C16H14IN5 in P2_1, No. 4 was studied in r2SCAN+rVV10, where its mean Bader charge (C) equals 0.11 e, its mean Bader charge (H) equals 0.09 e, its mean Bader charge (N) equals -0.63 e and its mean Bader charge (I) equals 0.09 e.
Within r2SCAN+rVV10, HoKS2 in R-3m, No. 166 is found to have a mean Bader charge (K) of 0.80 e, a mean Bader charge (Ho) of 1.97 e and a mean Bader charge (S) of -1.39 e.
Within r2SCAN meta-GGA, ErS2 in P4/nmm, No. 129 is found to have a mean Bader charge (Er) of 1.96 e and a mean Bader charge (S) of -0.98 e.
Within r2SCAN+U, CrAl3O6 in Pc, No. 7 is found to have a mean Bader charge (Al) of 2.59 e, a mean Bader charge (Cr) of 1.86 e and a mean Bader charge (O) of -1.60 e.
Within r2SCAN meta-GGA, Hf2Ti4TaNb2 in P-1 is found to have a mean Bader charge (Hf) of 0.59 e, a mean Bader charge (Ti) of 0.59 e, a mean Bader charge (Ta) of -1.42 e and a mean Bader charge (Nb) of -1.07 e.
Within r2SCAN meta-GGA, Ni2Y5Se2 in Cmce, No. 64 is found to have a mean Bader charge (Y) of 1.51 e, a mean Bader charge (Ni) of -2.20 e and a mean Bader charge (Se) of -1.57 e.
SrSnI6O18 in R-3, No. 148 was studied in r2SCAN meta-GGA, where its mean Bader charge (Sr) equals 1.73 e, its mean Bader charge (Sn) equals 2.65 e, its mean Bader charge (I) equals 2.70 e and its mean Bader charge (O) equals -1.14 e.
CoFeTaHf in F-43m, No. 216 was studied in r2SCAN meta-GGA, where its mean Bader charge (Hf) equals 1.42 e, its mean Bader charge (Ta) equals 0.72 e, its mean Bader charge (Fe) equals -1.08 e and its mean Bader charge (Co) equals -1.06 e.
Sn2NiLa8 in C2/m, No. 12 was studied in r2SCAN meta-GGA, where its mean Bader charge (La) equals 0.69 e, its mean Bader charge (Ni) equals -1.77 e and its mean Bader charge (Sn) equals -1.88 e.
PtGdSbO6 in P312, No. 149 was studied in r2SCAN meta-GGA, where its mean Bader charge (Gd) equals 2.29 e, its mean Bader charge (Pt) equals 1.64 e, its mean Bader charge (Sb) equals 3.02 e and its mean Bader charge (O) equals -1.16 e.
Within r2SCAN meta-GGA, Co2La3Si2N3 in I4/mmm, No. 139 is found to have a mean Bader charge (La) of 1.78 e, a mean Bader charge (Co) of -0.62 e, a mean Bader charge (Si) of 0.91 e and a mean Bader charge (N) of -1.97 e.
Within r2SCAN+rVV10, C24H24I6N12O2 in P-1, No. 2 is found to have a mean Bader charge (C) of 0.58 e, a mean Bader charge (H) of 0.24 e, a mean Bader charge (O) of -1.27 e, a mean Bader charge (N) of -1.30 e and a mean Bader charge (I) of -0.25 e.
La2RuIr3 in P63/mmc was studied in r2SCAN meta-GGA, where its mean Bader charge (La) equals 1.43 e, its mean Bader charge (Ru) equals -0.26 e and its mean Bader charge (Ir) equals -0.86 e.
Within r2SCAN meta-GGA, Al3ScC3 in P6_3/mmc, No. 194 is found to have a mean Bader charge (Sc) of 1.78 e, a mean Bader charge (Al) of 2.36 e and a mean Bader charge (C) of -2.96 e.
Within r2SCAN meta-GGA, Sn2GaK5 in P2_1/m, No. 11 is found to have a mean Bader charge (K) of 0.72 e, a mean Bader charge (Ga) of -0.60 e and a mean Bader charge (Sn) of -1.49 e.
Within r2SCAN+rVV10, Cu2YRbSb2 in P-3m1, No. 164 is found to have a mean Bader charge (Rb) of 0.75 e, a mean Bader charge (Y) of 1.74 e, a mean Bader charge (Cu) of -0.29 e and a mean Bader charge (Sb) of -0.95 e.
Fe4UP12 in Im-3, No. 204 was studied in r2SCAN meta-GGA, where its mean Bader charge (U) equals 1.76 e, its mean Bader charge (Fe) equals 0.26 e and its mean Bader charge (P) equals -0.23 e.
Ga2Ta2Zr in P4/mbm, No. 127 was studied in r2SCAN meta-GGA, where its mean Bader charge (Zr) equals 1.23 e, its mean Bader charge (Ta) equals 0.49 e and its mean Bader charge (Ga) equals -1.10 e.
Within r2SCAN meta-GGA, CuPt2Mg3La3 in P-62m, No. 189 is found to have a mean Bader charge (La) of 1.33 e, a mean Bader charge (Mg) of 1.24 e, a mean Bader charge (Pt) of -2.41 e and a mean Bader charge (Cu) of -2.88 e.
Pt5Co24 in I-43m, No. 217 was studied in r2SCAN meta-GGA, where its mean Bader charge (Co) equals 0.15 e and its mean Bader charge (Pt) equals -0.72 e.
Within r2SCAN meta-GGA, FeK3O2 in P4_12_12, No. 92 is found to have a mean Bader charge (K) of 0.78 e, a mean Bader charge (Fe) of 0.39 e and a mean Bader charge (O) of -1.37 e.
Mo2InScO8 in P-3m1, No. 164 was studied in r2SCAN+U, where its mean Bader charge (Sc) equals 2.20 e, its mean Bader charge (In) equals 0.94 e, its mean Bader charge (Mo) equals 2.78 e and its mean Bader charge (O) equals -1.09 e.
Within r2SCAN+rVV10, C9H8BrNO2 in P-1, No. 2 is found to have a mean Bader charge (C) of 0.01 e, a mean Bader charge (H) of 0.08 e, a mean Bader charge (O) of -0.52 e, a mean Bader charge (N) of 0.34 e and a mean Bader charge (Br) of -0.02 e.
Within r2SCAN meta-GGA, BaAu2As2 in C2/m is found to have a mean Bader charge (Ba) of 1.40 e, a mean Bader charge (Au) of -0.44 e and a mean Bader charge (As) of -0.26 e.